DFT results

We ran ωB97X-D3(BJ) on the reactant complex of the gas-phase protolysis Sc(MeCp)3 + HCOOH → Sc(HCOO)(MeCp)2 + MeCpH (singlet; MeCpH: 1-methylcyclopentadiene) and found that its ΔS(298 K, 1 bar) relative to separated reactants is -170.6 J/(mol K) and its total Hirshfeld charge of the reactant 1 fragment is -0.14 e.
We ran ωB97X-D3(BJ) on the reactant complex (RC) for the ligand-exchange reaction WCl5 + Al(C2H5)3 → W(C2H5)Cl4 + Al(C2H5)2Cl in the gas phase (doublet) and found that its ΔS(298 K, 1 bar) relative to separated reactants is -189.9 J/(mol K), its length of the additional W-C bond between the two reactants is 3.18 Å, its Mayer bond order of the additional W–C bond between the two reactants is 0.13, its length of the additional W-H bond between the two reactants is 2.17 Å, its Mayer bond order of the additional W–H bond between the two reactants is 0.13 and its total Hirshfeld charge of the reactant 1 fragment is 0.22 e.
When the post-reactive complex in the gas-phase reaction of AlHF2 with H2 to give AlH2F and HF (singlet) is calculated with ωB97X-D3(BJ), the ΔS(298 K, 1 bar) relative to separated reactants is -103.6 J/(mol K) and the total Hirshfeld charge of the reactant 1 fragment is -0.07 e.
We ran ωB97X-D3(BJ) on the entrance complex for the TaI4 + GeH3I abstraction channel of the gas-phase TaI5 + GeH3 reaction (doublet) and found that its ΔS(298 K, 1 bar) relative to separated reactants is -148.6 J/(mol K), its length of the additional Ta-Ge bond between the two reactants is 3.41 Å, its Mayer bond order of the additional Ta–Ge bond between the two reactants is 0.19, its length of the additional Ta-H bond between the two reactants is 2.09 Å, its Mayer bond order of the additional Ta–H bond between the two reactants is 0.24 and its total Hirshfeld charge of the reactant 1 fragment is -0.08 e.
We ran ωB97X-D3(BJ) on the Ti(CH3)Cl3···(CH3)3CNH2 reactant complex on the gas-phase protonolysis pathway to Ti((CH3)3CNH)(CH3)Cl2 + HCl (singlet) and found that its ΔS(298 K, 1 bar) relative to separated reactants is -188.3 J/(mol K) and its total Hirshfeld charge of the reactant 1 fragment is -0.28 e.
We ran ωB97X-D3(BJ) on the reactant complex of the gas-phase ligand exchange Ni(acac)2 + Si2H6 → NiH(acac) + CH3C(O)CHC(CH3)OSiH2SiH3 (triplet; acac: acetylacetonate) (remark: a ground state's spin is unsure) and found that its ΔS(298 K, 1 bar) relative to separated reactants is -163.9 J/(mol K).
When the reactant complex (RC) of the protolysis Al(CH3)ClF(g) + HF(g) → AlClF2(g) + CH4(g) (singlet) is calculated with ωB97X-D3(BJ), the ΔS(298 K, 1 bar) relative to separated reactants is -129.5 J/(mol K) and the total Hirshfeld charge of the reactant 1 fragment is -0.17 e.
When the product complex (PC) of the gas-phase protolysis reaction Ti(CH3CH(CH3)O)4 + HCOOH → Ti(CH3CH(CH3)O)3(HCOO) + CH3CH(CH3)OH (singlet) is calculated with ωB97X-D3(BJ), the ΔS(298 K, 1 bar) relative to separated reactants is -176.4 J/(mol K) and the total Hirshfeld charge of the reactant 1 fragment is 0.14 e.
We ran ωB97X-D3(BJ) on the precursor complex in the gas-phase ligand metathesis of MoBr4 with SiH3N(CH3)2 yielding Mo(N(CH3)2)Br3 and SiH3Br (triplet) and found that its ΔS(298 K, 1 bar) relative to separated reactants is -186.9 J/(mol K), its total Hirshfeld charge of the reactant 1 fragment is -0.10 e and its fragment spin population of reactant 1 is 1.95.
When the reactant complex (RC) of the protolysis WOCl4(g) + CH3SH(g) → WO(CH3S)Cl3(g) + HCl(g) (singlet) is calculated with ωB97X-D3(BJ), the ΔS(298 K, 1 bar) relative to separated reactants is -154.8 J/(mol K) and the total Hirshfeld charge of the reactant 1 fragment is -0.19 e.
When the reactant complex of the gas-phase abstraction CoH(PF3)4 + H → Co(PF3)4 + H2 (doublet) is calculated with ωB97X-D3(BJ) (ωB97X-V for some structures), the ΔS(298 K, 1 bar) relative to separated reactants is -56.7 J/(mol K).
We ran ωB97X-D3(BJ) on the reactant complex of the gas-phase protolysis InF3 + CH3SH → In(CH3S)F2 + HF (singlet) and found that its ΔS(298 K, 1 bar) relative to separated reactants is -141.2 J/(mol K) and its total Hirshfeld charge of the reactant 1 fragment is -0.36 e.